| Compound | System | Functional | Remark | Adsorption energy, defined as E(adsorbate/surface) − E(surface) − E(free adsorbate) [eV] |
|---|---|---|---|---|
| Ti(NMe2)4 adsorbed on Si(100)-(2×1), with one NH2 and one H on each dimer, and every NH2 on the same side of the row | coverage 0.85 per nm², intact | rev-vdW-DF2//r²SCAN+rVV10 | not checked against measurements | -0.61 |
| Hf(MeCp)2Me(OMe) adsorbed on amorphous SiO2 with 4.1 OH per nm² | molecular adsorption, coverage 0.69 nm⁻² | RPBE-D3//r²SCAN+rVV10 | the same calculation in r2SCAN+rVV10 missed its lab check; one small patch, and a learned potential made the glass; the surface is metastable, as it has a lower form | -1.34 |